Calculated properties

amorphous InGaZnO4 with a low mass density of 4.75 g cm⁻³, O atom (bonded to 2 In and 1 Ga at 1.81 to 2.20 Å), pristine, quenched model 2 | LAK on r2SCAN geometries (remark: such values missed their lab check; a learned potential made the glass) | quadrupole coupling C_Q of ¹⁷O 3.99 MHz